B<sub>2</sub>AsP (Cm, #8) by DFT (LDA) -> BP–BAs mixing energy (P63mc endmembers as reference) 15.55 meV atom⁻¹